Computed values

| Compound | Symmetry | Case | Method | Remark | Mean density of states in a window of roughly ±0.4 eV centred on E_F [states/eV per atom] |
|---|---|---|---|---|---|
| WSTe | F-43m, #216 | arsenic-for-sulfur substitution, on 1 of 16 sublattice sites | DFT (LDA) | doubtful: the cells may differ in a second way, such as a distortion that only some of them made, so their differences needn't come from the stated change | 0.599 |
| La2Pt3GaSi4 | P-4m2, #115 | neutral vacant silicon site (site 1 of 3), 30-atom simulation cell | DFT-r2SCAN | - | 0.364 |